Simulation summary

K₂ZnSn (space group Cmcm, no. 63); r²SCAN with spin-orbit coupling; Eg (r2SCAN+SOC) 0.41 eV; topological gap Δ_topo at the r2SCAN level 0.00 eV